{"compound": "Sc2TiNiIr2Al3", "space_group": "Amm2, No. 38", "method": "DFT-r2SCAN", "scandium electric field gradient (Vzz) [×10²¹ V/m²]": 2.48, "EFG asymmetry parameter η at the Sc site": 0.70, "Sc quadrupolar coupling magnitude [MHz]": 13.2, "highest ν_NQR(Sc) [MHz]": 2.68, "titanium electric field gradient (Vzz) [×10²¹ V/m²]": 3.78, "EFG asymmetry parameter η at the Ti site": 0.26}
{"compound": "BaGaF5", "space_group": "P212121, No. 19", "method": "DFT-r2SCAN", "barium electric field gradient (Vzz) [×10²¹ V/m²]": -3.25, "EFG asymmetry parameter η at the Ba site": 0.75, "Ba quadrupolar coupling magnitude [MHz]": 18.5, "highest ν_NQR(Ba) [MHz]": 10.1, "gallium electric field gradient (Vzz) [×10²¹ V/m²]": -4.37, "EFG asymmetry parameter η at the Ga site": 0.21}
{"compound": "C9H18AgClN6S3", "space_group": "R3c, No. 161", "method": "r2SCAN+rVV10", "chlorine electric field gradient (Vzz) [×10²¹ V/m²]": 2.02, "EFG asymmetry parameter η at the Cl site": 0.00, "Cl quadrupolar coupling magnitude [MHz]": 3.99, "highest ν_NQR(Cl) [MHz]": 2.00}
{"compound": "CaRuGa", "space_group": "P4/nmm, No. 129", "method": "DFT-r2SCAN", "calcium electric field gradient (Vzz) [×10²¹ V/m²]": -0.16, "EFG asymmetry parameter η at the Ca site": 0.00, "Ca quadrupolar coupling magnitude [MHz]": 0.160, "highest ν_NQR(Ca) [MHz]": 0.034, "ruthenium electric field gradient (Vzz) [×10²¹ V/m²]": 9.61, "EFG asymmetry parameter η at the Ru site": 0.00}
{"compound": "LiZn4As3", "space_group": "R-3m, No. 166", "method": "DFT-r2SCAN", "lithium electric field gradient (Vzz) [×10²¹ V/m²]": 0.008, "EFG asymmetry parameter η at the Li site": 0.00, "Li quadrupolar coupling magnitude [MHz]": 0.0075, "highest ν_NQR(Li) [MHz]": 0.0037}
{"compound": "In2NbCl4F2", "space_group": "C2/m, No. 12", "method": "r2SCAN+rVV10", "indium electric field gradient (Vzz) [×10²¹ V/m²]": -2.17, "EFG asymmetry parameter η at the In site": 0.09, "In quadrupolar coupling magnitude [MHz]": 40.5, "highest ν_NQR(In) [MHz]": 6.74, "niobium electric field gradient (Vzz) [×10²¹ V/m²]": -4.14, "EFG asymmetry parameter η at the Nb site": 0.09}
{"compound": "Rb2NaTiF6", "space_group": "Immm, No. 71", "method": "r2SCAN+U", "rubidium electric field gradient (Vzz) [×10²¹ V/m²]": -0.66, "EFG asymmetry parameter η at the Rb site": 0.33, "Rb quadrupolar coupling magnitude [MHz]": 2.12, "highest ν_NQR(Rb) [MHz]": 1.08, "sodium electric field gradient (Vzz) [×10²¹ V/m²]": -0.103, "EFG asymmetry parameter η at the Na site": 0.23}
{"compound": "Rb2ThSi3O9", "space_group": "P63/m, No. 176", "method": "DFT-r2SCAN", "rubidium electric field gradient (Vzz) [×10²¹ V/m²]": 5.63, "EFG asymmetry parameter η at the Rb site": 0.00, "Rb quadrupolar coupling magnitude [MHz]": 18.2, "highest ν_NQR(Rb) [MHz]": 9.08, "thorium electric field gradient (Vzz) [×10²¹ V/m²]": 1.08, "EFG asymmetry parameter η at the Th site": 0.00}